Simulation summary

amorphous In-Ga-Zn oxide (In:Ga:Zn = 5:1:3), O atom (of those within 4 Å) whose 1s level changes most at an O vacancy (charge +2) by r2SCAN with half a core hole (remark: such values missed their lab check; a learned potential made the glass; some sites aren't minima in HSE06; some sites include a lasting rearrangement of the glass) -> O K-edge absorption centroid shift relative to the same atom without the defect, averaged over 27 sites -0.03 eV, O K-edge absorption centroid shift relative to the same atom without the defect, minimum over 27 sites -0.47 eV, shift of the intensity-weighted mean energy of the oxygen K-edge absorption from the same atom's defect-free value, maximum over 27 sites 0.42 eV, SD (1σ) of the shift in O K-edge XANES centroid energy over 27 sites 0.24 eV, site-averaged oxygen K-edge X-ray absorption centroid shift (6 sites bonded to 2 indium and 2 zinc atoms, each referenced to the same atom without the defect) -0.04 eV, site-averaged oxygen K-edge X-ray absorption centroid shift (5 sites bonded to 3 indium and 1 zinc atoms, each referenced to the same atom without the defect) -0.17 eV